DFT results

| Formula | Symmetry | System | Functional | Remark | Result |
|---|---|---|---|---|---|
| Ni5AlAs | P4/mmm | - | LDA | - | density of states within about 0.2 eV of the Fermi level 0.182 states/eV per atom |
| Nb2AlN | No. 194 | - | r2SCAN+SOC | - | density of states within about 0.2 eV of the Fermi level 0.264 states/eV per atom |
| RuPt2NiAl4 | No. 65 | - | WC | - | density of states within about 0.2 eV of the Fermi level 0.339 states/eV per atom |
| W2CoAg | No. 25 | - | PBEsol | - | density of states within about 0.2 eV of the Fermi level 0.815 states/eV per atom; mean Fermi velocity 3.230 10⁵ m/s |
| Au2InBi | No. 123 | uniaxially strained by -0.75% along [100] | HSEsol | doubtful: the k-mesh, or the interpolation on it, may be too coarse | density of states within about 0.2 eV of the Fermi level 0.417 states/eV per atom; mean Fermi velocity 9.603 10⁵ m/s; energy relative to the unstrained cell -0.209 meV/atom; uniaxial stress, positive in tension 0.510 GPa |
| HfNi2Ru4Zn | No. 38 | - | LDA | - | density of states within about 0.2 eV of the Fermi level 0.928 states/eV per atom |
| Hf2TaC2N | No. 44 | - | PBEsol | - | density of states within about 0.2 eV of the Fermi level 0.269 states/eV per atom |
| Sc2InN | No. 166 | uniaxially strained by -1% along [0001] | r2SCAN | - | density of states within about 0.2 eV of the Fermi level 0.494 states/eV per atom; mean Fermi velocity 4.738 10⁵ m/s; energy relative to the unstrained cell 1.211 meV/atom; uniaxial stress, positive in tension -2.015 GPa |
| BaAu2AlSn | No. 129 | under an applied pressure of 1.5 GPa | r2SCAN | - | density of states within about 0.2 eV of the Fermi level 0.508 states/eV per atom |
| CrV2MoO6 | No. 146 | (0001) in-plane biaxial strain of -2.4%, no out-of-plane cell relaxation | PBEsol | - | density of states within about 0.2 eV of the Fermi level 0.523 states/eV per atom; spin polarisation near the Fermi level -7.20 %; largest spin moment on one atom 1.816 μB; mean in-plane stress, positive in tension -12.52 GPa |
| Y5ScGa2O2 | No. 38 | +1.5% shear deformation between [010] and [100] | HSE06 | - | density of states within about 0.2 eV of the Fermi level 0.543 states/eV per atom |
| Ni3Sb2 | Ibam | -1% biaxial strain in the (001) plane | HSE06 | - | density of states within about 0.2 eV of the Fermi level 0.336 states/eV per atom; energy relative to the unstrained cell 1.925 meV/atom; mean in-plane stress, positive in tension -2.113 GPa |
| RuCrCoGa | No. 216 | - | r2SCAN-L | - | density of states within about 0.2 eV of the Fermi level 0.340 states/eV per atom; mean Fermi velocity 1.704 10⁵ m/s; spin polarisation near the Fermi level 67.36 %; largest spin moment on one atom 1.825 μB |
| A15 Nb3Ir | - | under biaxial strain of -1.2% in the (111) plane | HSE06 | - | density of states within about 0.2 eV of the Fermi level 0.283 states/eV per atom |
| Ba2TiRuO6 | No. 123 | - | r2SCAN | - | density of states within about 0.2 eV of the Fermi level 0.401 states/eV per atom |
| LaFeAl2O6 | P4/mmm | - | SCAN | not the ground state | density of states within about 0.2 eV of the Fermi level 0.095 states/eV per atom; spin polarisation near the Fermi level -99.47 %; largest spin moment on one atom 3.961 μB |
| Sr2TiOsO6 | Fm-3m | - | PBEsol | - | density of states within about 0.2 eV of the Fermi level 0.484 states/eV per atom; shear modulus (Hill average) 96.52 GPa; Young's modulus (Hill average) 249.2 GPa; elastic constant C11 371.3 GPa; elastic constant C12 112.2 GPa; elastic constant C44 79.14 GPa |
| SrPtZnAs2 | No. 119 | - | LDA | - | density of states within about 0.2 eV of the Fermi level 0.411 states/eV per atom |
| Mg3CoAu2 | No. 123 | - | LDA | - | density of states within about 0.2 eV of the Fermi level 0.549 states/eV per atom |
| Nb4CrOsB4 | P4/m | - | r2SCAN | - | density of states within about 0.2 eV of the Fermi level 0.438 states/eV per atom |
| HgSnZn2Te4 | No. 12 | - | HSE06 | - | density of states within about 0.2 eV of the Fermi level 0.163 states/eV per atom |
| CuAg | No. 51 | - | HSE06 | - | density of states within about 0.2 eV of the Fermi level 0.263 states/eV per atom |
| ε-Ag3Sn | No. 59 | +1.5% shear deformation between [010] and [001] | r2SCAN | - | density of states within about 0.2 eV of the Fermi level 0.271 states/eV per atom; energy relative to the unstrained cell 0.362 meV/atom; shear stress 0.397 GPa |
| Pu2O2Se | P-3m1 | - | TASK | doubtful | density of states within about 0.2 eV of the Fermi level 1.292 states/eV per atom; spin polarisation near the Fermi level 100 % |